## TbS2 (001) (P4/nmm)
r2SCAN+rVV10 results
work function Φ: 5.50 eV

## Hf3P (111) (P42/n)
DFT (r2SCAN) results
work function Φ: 3.74 eV

## ScMo2O6 (P42/mnm), (100) surface
DFT (r2SCAN) results
work function Φ: 4.57 eV

## Pd5Au (Cmmm), (151) surface
r2SCAN+rVV10 results
work function Φ: 5.19 eV